DFT results

Q: What does MACE-MPA-0 (machine-learned potential) give for the trigonal AlBN2 (11-20) surface [P3m1] (thickness t = 5.7 Å)?
A: The surface energy is -0.3 J m⁻².